DFT results

[harmonic transition-state theory on RPBE//rev-vdW-DF2] H elimination from adsorbed cyclo[CH(CH2CH3)CH2CH2CH2CH2] to adsorbed cyclo[C(CH2CH3)CH2CH2CH2CH2] plus adsorbed H on the Al-terminated NiAl(100) surface (remark: further bonds break past the saddle): 300 °C reverse rate constant per site at unit coverages, log10(k/s⁻¹) = 2.5, log10 of the reactive sticking probability at 300 °C = -16.1
[harmonic transition-state theory on RPBE//rev-vdW-DF2] the reaction WOCl4* → WOCl3* + Cl* on Si-terminated tetragonal WSi2(112) precovered with 12.1 O per nm², 1.24 nm² cell (remark: the surface itself rearranges; the layer rearranges into a higher form than its reference, and a lower one may exist; an adsorbed state may be short-lived; the barrier may be far too high, as the path may not begin at the reactant's lowest pose; may include a further rebuilding of the surface; a lower path, on which other bonds change too, may exist): 300 °C reverse rate constant per site at unit coverages, log10(k/s⁻¹) = 4.8